Calculated properties

Q: What does DFT-PBEsol give for monoclinic TiNb3Ta2C6 (space group Pm) (uniaxial [010] strain of -1.2%)?
A: The calculated band gap is 0.0 eV.

Q: What does DFT-PBE give for monoclinic Ni5CoIr2Si8 (space group Pm)?
A: The shortest distance from Si to its first shell of neighbours is 2.262 Å and the longest distance from Si to its first shell of neighbours is 2.712 Å.

Task: estimate the DFT-PBEsol result for Si3SnC2 (space group P321).
Answer: volume 14 Å³ per atom

Q: What does DFT (LDA) give for a sheet of WMoO6 (remark: doubtful)?
A: The electron affinity is 8.4 eV.

Task: estimate the rev-vdW-DF2 result for hexagonal Ag2BeSiC2 (space group P-6m2).
Answer: density of states within about 0.2 eV of the Fermi level 0.266 states/eV per atom

Q: What does r2SCAN+D3(BJ) give for Bi2OTeCl2 (space group P-4m2)?
A: The calculated band gap is 0.6 eV.

Q: What does vdW-DF2 give for PbZnSSe (space group P3m1) (+1.5% uniaxial strain along [1-100], other dimensions held) (remark: doubtful: the gap is so narrow that the bands may be inverted)?
A: The electron effective mass is 0.15 electron masses.

Task: estimate the DFT (LDA) result for orthorhombic SnGe2SiO8 (space group Pmm2) (remark: doubtful: it includes the strain energy of another functional's geometry).
Answer: energy relative to the Imm2 order 2.328 meV/atom

Task: estimate the PET-MAD-S 1.6 (machine-learned potential) result for IrMoO5 (space group Pmma).
Answer: lowest optical phonon at the zone centre (negative if imaginary) 69.58 cm⁻¹

Q: What does DFT-PBEsol give for CdZn5S3Se3 (space group Cm) (-1.5% biaxial strain in the (001) plane, other dimensions held)?
A: The mean distance to the nearest neighbour is 2.345 Å, the shortest distance from Zn to its first shell of neighbours is 2.290 Å and the longest distance from Zn to its first shell of neighbours is 2.435 Å.

Q: What does BLYP give for a two-dimensional (2D) nanosheet of InSbTe3?
A: The calculated band gap is 0.0 eV.

Q: What does MACE-MPA-0 (machine-learned potential) give for tetragonal ordered Mg0.8Zn0.2O (space group I4/m)?
A: The bulk modulus is 154 GPa.

Q: What does DFT-PBE give for trigonal Al2LuScO6 (space group P-3m1)?
A: The formation energy is -3.3 eV per atom.

Q: What does DFT-PBEsol give for monoclinic AlIn2Cu3O6 (space group C2/m)?
A: The volume is 12 Å³ per atom.

Task: estimate the DFT-PBEsol result for AlB3N4 (space group Pm) (+5.4% shear strain between [100] and [010]).
Answer: hole mass (harmonic mean over directions) 0.949 m_e, energy relative to the unstrained cell 14.20 meV/atom and shear stress 11.10 GPa

Q: What does WC give for a two-dimensional (2D) nanosheet of CdSeMoO6 (biaxially strained in plane by -1.5%)?
A: The calculated band gap is 2.9 eV.

Q: What does DFT-PBEsol give for hexagonal lead telluride (PbTe) (space group P6_3/mmc)?
A: The formation energy is -0.2 eV per atom.
In experiments on PbTe (cubic, Fm-3m), the formation enthalpy is -70.8 kJ/mol, or -0.367 eV/atom.

Task: estimate the DFT-PBEsol result for Ti2TaMo3 (space group Cmmm) (+2% biaxial strain in the (001) plane).
Answer: density of states within about 0.2 eV of the Fermi level 1.011 states/eV per atom, energy relative to the unstrained cell 9.433 meV/atom and mean in-plane stress, positive in tension 5.024 GPa

Task: estimate the DFT-HSE06 result for monoclinic Cd4PbS5 (space group C2/m).
Answer: calculated smallest direct gap 2.451 eV

Task: estimate the DFT-r2SCAN result for AuInSeTe (space group R3m).
Answer: density of states within about 0.2 eV of the Fermi level 0.201 states/eV per atom and mean Fermi velocity 4.409 10⁵ m/s

Task: estimate the SevenNet-l3i5 (machine-learned potential) result for monoclinic AlGaIn2As4 (space group Pm) (biaxially strained by +3% in the (100) plane).
Answer: energy relative to the unstrained cell 14.06 meV/atom and mean in-plane stress, positive in tension 2.699 GPa

Q: What does r2SCAN+SOC give for tetragonal ordered YAl2.5In0.5 (space group I4/mmm)?
A: The calculated band gap is 0.0 eV.

Q: What does PBE+D3 give for tetragonal silver indium telluride (AgInTe2) (space group I-42d)?
A: The lowest optical phonon at the zone centre (negative if imaginary) is 20.60 cm⁻¹.

Task: estimate the BLYP result for a two-dimensional (2D) nanosheet of hafnium silicon telluride (HfSiTe).
Answer: work function 4.4 eV